Simulation summary

NaYbF3 (Pm-3m) was studied in DFT (r2SCAN) (remark: 4f levels left out), where its calculated smallest valence-to-conduction band gap at the same k-point equals 5.873 eV.